DFT results

r2SCAN gives Ta18AgGe11 (C2) a density of 13.91 g/cm³, an energy above competing phases of 116 meV/atom, a cohesive energy of 6.58 eV/atom and a states at Fermi level of 0.48 per eV per atom. r2SCAN predicts that triclinic TbCuW₂O₈ (terbium copper tungsten oxide) (P-1) has a formation energy of -2.5 eV/atom. r2SCAN+rVV10 predicts that an interstitial silver atom (Agᵢ) in monoclinic ordered ZnSnSb₁.₅P₀.₅ (C2) has a volume that one added Ag atom takes up of 22.9 Å³ and a change of the cell's net moment with one Ag atom added of 0.00 μB. r2SCAN+rVV10 gives Rb2Ge2S5 (C2/c) a magnetic moment of 0.0 μB/atom. r2SCAN predicts that a neutral O vacancy in Zn2InGaO5 (P63/mmc) (O-rich) has a formation energy of 4.5 eV. r2SCAN gives cubic MnIn₃₁P₃₂ (manganese indium phosphide) (P-43m) a volume of 26 Å³/atom. r2SCAN predicts that trigonal MnCo₃Ge₂ (manganese cobalt germanide) (P-3m1) has a bulk modulus of 193 GPa. r2SCAN gives the (01-12) face of rhombohedral Y₃VCo₈ intermetallic (R3m) a surface energy of 1.7 J/m2. r2SCAN+rVV10 gives calcite-type GaBO₃ (R-3c) an electron effective mass of 0.59 m_e. r2SCAN+rVV10 predicts that BaGeTeO6 (P312) has a formation energy of -2.0 eV/atom. Experimentally, BeS (F-43m) has a density of 2.36 g/cm³ (ZnS type) and a cohesive energy of 200.8 kcal/mol (zincblende). r2SCAN+rVV10 predicts that zinc-blende BeS has a density of 2.37 g/cm³, an energy above competing phases of -1241 meV/atom and a cohesive energy of 4.71 eV/atom. r2SCAN gives sigma-Ta₂Ir a magnetic moment of 0.0 μB/atom. an optimally tuned hybrid (PBE-based, with a spin-orbit correction) predicts that arsenopyrite-type RuSbS has a calculated excess of the least direct gap over the band gap, by the optimally tuned hybrid of 0.02 eV. r2SCAN, with faces that a learned potential relaxed and DFT didn't predicts that rhombohedral Zr₃O (zirconium oxide) (R-3c) has a formation energy of a 5 nm particle, from slabs that a learned potential relaxed and DFT didn't of -1.226 eV per atom. r2SCAN+DMFT at 600 K with a fixed double counting predicts that cubic Fe₂₁Al₂B₆ (iron aluminum boride) (Fm-3m) (double counting: fixed, kelvin: 600) has a magnetic ions' share of the states at the poorer edge of the gap by DMFT, taken as 0 if there is no gap or a wide band sets it of 0.00 %. r2SCAN gives tetragonal Ta₂Sn intermetallic (I4/mmm) a volume of 19 Å³/atom. r2SCAN predicts that cubic ordered Hf₀.₅Zr₀.₅Rh (Fm-3m) has a formation energy of -0.8 eV/atom. r2SCAN gives the (001) face of monoclinic LaNd₃Ga₄O₁₂ (lanthanum neodymium gallium oxide) (Pm) a surface energy of 1.4 J/m2. the study of adsorption in HSE06 (starting from r2SCAN's structures) gives the (110) surface of tetragonal WSi2 (I4/mmm) an adsorption energy of O by HSE06 of -0.66 eV, an adsorption energy of N by HSE06 of -1.15 eV and an adsorption energy of N less that of O by HSE06 of -0.487 eV. r2SCAN predicts that the (100) surface of LaTaN3 (Imma) has a surface energy of 0.3 J/m2. the study of adsorption in HSE06 (starting from r2SCAN+rVV10's structures) predicts that a cubic Mg₂Ge(110) slab has an adsorption energy of O by HSE06 of -0.29 eV, an adsorption energy of S by HSE06 of -1.08 eV and an adsorption energy of O less that of S by HSE06 of 0.795 eV. r2SCAN0 predicts that monoclinic PbBi₁₁F₃₆ (lead bismuth fluoride) (C2) has a calculated band gap of 2.4 eV. r2SCAN+rVV10 predicts that tetragonal Ti₆ON₂ (P4₂/mnm) has a calculated band gap of 0.0 eV. HSE06 gives Ba3(AsO4)2 (R-3m) a calculated band gap of 6.3 eV. r2SCAN gives orthorhombic TaFeSi (tantalum iron silicide) (Pnma) (no spin) a bulk modulus of 251 GPa. r2SCAN+rVV10 gives MgZr6O12 (R-3) a formation energy of -3.6 eV/atom. r2SCAN gives cubic Ba₆Mg₂₃ intermetallic (Fm-3m) a density of 2.61 g/cm³, an energy above competing phases of -3 meV/atom, a cohesive energy of 1.86 eV/atom and a states at Fermi level of 0.63 per eV per atom. r2SCAN+U gives Mg2Cr3O8 (P63mc) a largest atomic moment of 1.78 μB, a magnetisation of 0.52 T and a lead of parallel spins over the best other order of 1 meV per magnetic atom. r2SCAN predicts that monoclinic Na₂Ni₂C₁₂O₁₂·2H₂O (P2₁/c) has a formation energy of -1.0 eV/atom. r2SCAN gives the (10-11) face of trigonal Ti₃VGa₂N₂ (titanium vanadium gallium nitride) (P3m1) a surface energy of 1.9 J/m2. r2SCAN gives the (11-20) face of hexagonal NbSn₂ intermetallic (P6₂22) a work function of 4.2 eV. r2SCAN gives rhombohedral Li₄Pd₃Ga intermetallic (R-3m) a bulk modulus of 82 GPa.